Calculated properties

With PBEsol on HSE06 geometries, we obtain for Ti on Hf's site next to Zr on Hf's site in monoclinic HfO2 (P21/c) (charge -1, spin 1/2, about C1 symmetry, nucleus: Hf with 7 O at 2.04 to 2.29 Å, 3.22 Å from the atom with the most spin) a net spin on the atom (in its Voronoi cell) of 0.002 electrons. With HSE06, we obtain for hafnium replacing gallium in zinc-blende gallium monophosphide (F-43m) (charge -1, spin 1, about C3v symmetry, nucleus: P with 3 Ga at 2.34 Å and 1 Hf at 2.49 Å, 2.49 Å from the atom with the most spin) a net spin on the atom (in its Voronoi cell) of 0.059 electrons, a net s spin on the atom (in its PAW sphere) of -0.004 electrons, a net p spin on the atom (in its PAW sphere) of -0.020 electrons and a net d spin on the atom (in its PAW sphere) of 0.016 electrons. Calculations on Ga on Ge's site next to S on Ge's site in diamond-cubic Ge (Fd-3m) (at the measured lattice, charge 0, spin 1/2, about C3v symmetry, nucleus: Ge with 4 Ge at 2.45 Å, 6.11 Å from the atom with the most spin, mean of 6 alike) with PBEsol on HSE06 geometries (remark: the cell is far too small for this state; sensitive to the k-mesh) yield a net spin on the atom (in its Voronoi cell) of 0.012 electrons. Calculations on titanium replacing zirconium paired with fluorine replacing oxygen in baddeleyite (zirconium(IV) oxide) (charge -1, spin 1, on the O site with 3 Zr at a mean 2.09 Å, about C1 symmetry, nucleus: F with 2 Zr at 2.15 to 2.26 Å and 1 Ti at 2.20 Å, part of the defect, 2.2 Å from the atom with the most spin) with r2SCAN on HSE06 geometries yield a net spin on the atom (in its Voronoi cell) of 0.020 electrons. Calculations on Mn on Hf's site in HfSiO4 (I41/amd) (charge -2, spin 5/2, about D2d symmetry, nucleus: Si with 4 O at 1.60 to 1.64 Å, 3.61 Å from the atom with the most spin, mean of 4 alike) with PBEsol on HSE06 geometries yield a net spin on the atom (in its Voronoi cell) of 0.005 electrons. With DD-PBE0 on HSE06 geometries, we obtain for yttrium replacing zirconium paired with nitrogen replacing oxygen in hafnium zirconate (HfZrO4) (Pc) (polar orthorhombic phase, Hf and Zr in alternate (001) planes, charge +1, spin 1/2, on the O site with 2 Hf and 1 Zr at a mean 2.11 Å, about C1 symmetry, nucleus: Hf with 6 O at 2.07 to 2.29 Å and 1 N at 2.23 Å, 2.23 Å from the atom with the most spin) a net spin on the atom (in its Voronoi cell) of 0.015 electrons. Calculations on niobium replacing silicon in β-trisilicon tetranitride (charge 0, spin 1/2, about Cs symmetry, nucleus: Si with 4 N at 1.69 to 1.74 Å, 3.03 Å from the atom with the most spin, mean of 2 alike) with PBEsol on HSE06 geometries yield a net spin on the atom (in its Voronoi cell) of 0.011 electrons. Calculations on an interstitial fluorine atom paired with boron replacing silicon in 4H-carborundum (P63mc) (4H polytype, charge -1, spin 1/2, on the quasi-cubic site of Si, about C1 symmetry, nucleus: Si with 4 C at 1.83 to 1.91 Å, 1.83 Å from the atom with the most spin) with PBEsol on HSE06 geometries (remark: this charge is never the stable one) yield a net spin on the atom (in its Voronoi cell) of 0.011 electrons. Calculations on Mn on Ga's site next to Sc on Ga's site in wurtzite GaN (P63mc) (charge 0, spin 2, about Cs symmetry, nucleus: Mn with 4 N at 1.92 to 2.04 Å, part of the defect and with the most spin) with HSE06 yield a net spin on the atom (in its Voronoi cell) of 3.794 electrons, a net s spin on the atom (in its PAW sphere) of 0.025 electrons, a net p spin on the atom (in its PAW sphere) of 0.054 electrons and a net d spin on the atom (in its PAW sphere) of 3.628 electrons. With HSE06, we obtain for an interstitial tantalum atom in zinc-blende gallium monoarsenide (F-43m) (charge +2, spin 3/2, about Td symmetry, nucleus: Ta with 4 Ga at 2.67 to 2.68 Å and 6 As at 2.84 Å, part of the defect and with the most spin) a net spin on the atom (in its Voronoi cell) of 1.843 electrons, a net s spin on the atom (in its PAW sphere) of 0.247 electrons, a net p spin on the atom (in its PAW sphere) of 0.001 electrons and a net d spin on the atom (in its PAW sphere) of 1.486 electrons. With r2SCAN on HSE06 geometries, we obtain for magnesium replacing zinc paired with silver replacing zinc in wurtzite zinc monoxide (P63mc) (charge 0, spin 1/2, about C1 symmetry, nucleus: Ag with 4 O at 2.08 to 2.29 Å, part of the defect and with the most spin) a net spin on the atom (in its Voronoi cell) of 0.368 electrons. Calculations on F on O's site next to La on Zr's site in ZrSiO4 (I41/amd) (charge +1, spin 1/2, about C1 symmetry, nucleus: Si with 4 O at 1.61 to 1.66 Å, 2.87 Å from the atom with the most spin) with r2SCAN on HSE06 geometries (remark: the defect's images may have set the spin's place) yield a net spin on the atom (in its Voronoi cell) of -0.004 electrons.